DFT results

At the r2SCAN+rVV10//rev-vdW-DF2 level, scission of surface-bound CHCO into surface-bound CH and CO on Rh(211) (remark: not checked against measurements; the slab's lower magnetic state isn't used) shows a reaction energy relative to isolated adsorbed species, without coadsorbate interactions of -0.82 eV. According to rev-vdW-DF2, the reaction Ti(CH3CH(CH3)O)3(CH3C(CH3)O)* → Ti(CH3CH(CH3)O)3* + CH3C(CH3)O* on Al-terminated γ-TiAl(110) (remark: this method puts whole depositions too far uphill) has a reaction energy relative to isolated adsorbed species, without coadsorbate interactions of 0.07 eV. According to RPBE//rev-vdW-DF2, MoO(NH3)Cl3_ads → MoOCl3_ads + NH3_ads on Mo2N(001) (β phase, Mo/N surface termination) (remark: this method puts whole depositions too far uphill; the program warned about an electronic state) has a reaction energy relative to isolated adsorbed species, without coadsorbate interactions of -0.03 eV. At the optB88-vdW//rev-vdW-DF2 level, SiHCH3* dissociation to SiCH3* + H* at the (111) surface of nickel (remark: not checked against measurements) shows a reaction energy relative to isolated adsorbed species, without coadsorbate interactions of -0.35 eV. At the optB88-vdW//r2SCAN+rVV10 level, the reaction [C2H3O2]* + MoO2Cl2 → Cl* + [C2H3O2]MoO2Cl at a full inhibitor layer of acetic acid (bound by AcOH + OH* → C2H3O2* + H2O; 3.4 per nm²) on a-SiO2 with an OH site density of 4.1 sites/nm² (1.45 nm² cell) (remark: not checked against measurements; one patch of a glass that a learned potential made; the slab has a lower form) shows a reaction energy from the separated reactants to the separated products of 0.36 eV. According to optB88-vdW//rev-vdW-DF2, the reaction Ru(tmm)* → Ru(CH2C(CH)CH2)* + H* on Ru(0001) (tmm: trimethylenemethane) (remark: this method puts whole depositions too far uphill) has a reaction energy relative to isolated adsorbed species, without coadsorbate interactions of -0.44 eV. According to rev-vdW-DF2, MoOF4* dissociation to MoF4* + O* at the (110) surface of molybdenum (remark: this method puts whole depositions too far uphill) has a reaction energy relative to isolated adsorbed species, without coadsorbate interactions of -0.93 eV. According to ωB97M-V//r2SCAN+rVV10, the reaction C2H4(g) → C2H4* (addition to dangling bonds; one C atom bonds to each site) at two neighbouring top atoms (bare C and bare C) on 4H-SiC (000-1) surface with the remaining sites H-covered (0.98 nm² cell) (remark: not checked against measurements) has a product energy referenced to the separated reactants of -4.05 eV. At the rev-vdW-DF2//r2SCAN+rVV10 level, the reaction MoF5* + H2 → MoHF4* + HF on amorphous Ta2O5 with 4.7 OH per nm² plus the O-MoF5* groups left by O-H* + MoF6 → O-MoF5* + HF (1.27 nm² cell) (remark: not checked against measurements; one patch of a glass that a learned potential made; the gaseous product is hardly bound there; the precursor's own reaction is doubtful; the slab has a lower form) shows an adsorbed-product state energy with respect to the isolated reactants of 1.10 eV. At the RPBE//rev-vdW-DF2 level, the reaction AlH(dmap)* → AlH* + dmap* on Cu(111) (dmap: 1-dimethylamino-2-propoxide) (remark: this method puts whole depositions too far uphill) shows a reaction energy relative to isolated adsorbed species, without coadsorbate interactions of 2.03 eV. According to rev-vdW-DF2, the reaction EtCpH* → (EtCp)* + H* on Ru/Si-terminated CsCl-type RuSi(110) (EtCpH: 1-ethylcyclopentadiene) (remark: not checked against measurements) has a reaction energy relative to isolated adsorbed species, without coadsorbate interactions of 0.17 eV. At the rev-vdW-DF2 level, CHNH(ads) → CNH(ads) + H(ads) on HfSi(210) (Si termination, b < c < a setting) (remark: not checked against measurements) shows a reaction energy relative to isolated adsorbed species, without coadsorbate interactions of 0.38 eV. At the optB88-vdW//rev-vdW-DF2 level, the reaction RhF2* + H* → RhF* + HF* on Al/Rh-terminated RhAl(110) (remark: this method puts whole depositions too far uphill) shows a reaction energy relative to isolated adsorbed species, without coadsorbate interactions of 1.33 eV. According to rev-vdW-DF2, CHCHCHCHC* dissociation into CHCHCHC* and CH* on the Al/Ir-terminated IrAl(110) surface (remark: not checked against measurements) has a reaction energy relative to isolated adsorbed species, without coadsorbate interactions of 0.30 eV. According to HSE06-D3(BJ)//r2SCAN+rVV10, the reaction Hf(NMe2)4 → Hf(NMe2)3* + NMe2* (Hf(NMe2)4 = tetrakis(dimethylamido)hafnium) at a full inhibitor layer of aniline (bound by aniline + OH* → C6H6N* + H2O; 4.2 per nm²), less one molecule per cell, on Cu2O(100) surface bearing 5.6 bridging OH groups per nm², representing the native oxide of copper (1.43 nm² cell) (remark: not checked against measurements; a product has no bond to the surface, and might desorb; a surface atom is drawn up, over an unknown barrier) has an adsorbed-product state energy with respect to the isolated reactants of -0.11 eV. According to RPBE//rev-vdW-DF2, the reaction CHCC* → CH* + C2* on Si-terminated CoSi2(111) precovered with 8.1 O per nm² (1.12 nm² cell) (remark: not checked against measurements; the surface itself rearranges; the layer rearranges into a lower form than its reference; an adsorbed state may be short-lived; the layer has a lower arrangement that the search missed; the search may have missed a lower arrangement of the layer; may include a further rebuilding of the surface) has a reaction energy relative to isolated adsorbed species, without coadsorbate interactions of 1.19 eV. At the rev-vdW-DF2 level, the dissociation of adsorbed ScBr3 into adsorbed ScBr2 and Br on the Al/Sc-terminated Al3Sc(111) surface (remark: this method puts whole depositions too far uphill) shows a reaction energy relative to isolated adsorbed species, without coadsorbate interactions of 0.66 eV. At the rev-vdW-DF2 level, Si3H8* -> SiH3SiH2SiH2* + H* on RhSi(011) with the MnP structure, Si-terminated, in the b < a < c setting (remark: not checked against measurements) shows a reaction energy relative to isolated adsorbed species, without coadsorbate interactions of -1.18 eV. At the RPBE//rev-vdW-DF2 level, the reaction SiBr2Cl* → SiBr2* + Cl* on Si-terminated Mo3Si(110) (remark: not checked against measurements) shows a reaction energy relative to isolated adsorbed species, without coadsorbate interactions of 0.14 eV. At the PBE0-D3(BJ) on r2SCAN+rVV10 geometries level, the reaction Si-N + H2O → Si-OH + H-N of one molecule with one Si-N bond in a-SiN:H ([H] = 20 at.%, cell composition Si44N62H26) (at one 1.71 Å bond picked as typical, with the attacked Si bonded to 4 N, and the leaving N to 3 Si at angles of 111° and 131° to the bond) (remark: the same calculation in r2SCAN+rVV10 missed its lab check on reaction energies; the glass is a bond-switching model; other bonds change too; the attacked bond doesn't fully break) shows a ΔE_r with respect to the isolated gas molecule and the empty glass host (exothermic if < 0) of 1.01 eV. According to RPBE//rev-vdW-DF2, the decomposition of adsorbed Al(N(CH3)2)(Me-amd) to adsorbed Al(Me-amd) and adsorbed N(CH3)2 on the Al/Ni-terminated (110) surface of NiAl (Me-amd: N,N'-dimethylacetamidinate) (remark: this method puts whole depositions too far uphill) has a reaction energy relative to isolated adsorbed species, without coadsorbate interactions of 0.71 eV. According to RPBE//r2SCAN+rVV10, the etch step (*Si)2SiF2 + H2O2(g) → (*Si)SiF2(OH) + *Si(OH) (H2O2 breaking the Si-Si back bond; once the site has reacted with 1 HF) on Si(111), with one H on each top Si atom (1.15 nm² cell) (remark: not checked against measurements) has an energy of reaction, separated reactants to product of -3.58 eV. At the optB88-vdW//rev-vdW-DF2 level, the dissociation of adsorbed Ti(NH2)I4 into adsorbed Ti(NH)I4 and H on the N/Ti-terminated TiN(100) surface (remark: this method puts whole depositions too far uphill) shows a reaction energy relative to isolated adsorbed species, without coadsorbate interactions of 0.64 eV. According to rev-vdW-DF2//r2SCAN+rVV10, the reaction Ru(EtCp)2 → C14H17Ru* + H* (by C-H scission; Ru(EtCp)2 = bis(ethylcyclopentadienyl)ruthenium) at a full inhibitor layer of bis(dimethylamino)dimethylsilane (bound by SiMe2(NMe2)2 → SiC4H12N* + C2H6N*; 1.3 per nm²) on pristine W(110) (1.48 nm² cell) (remark: not checked against measurements; the inhibitors move aside, over an unknown barrier) has an adsorbed-product state energy with respect to the isolated reactants of -0.03 eV.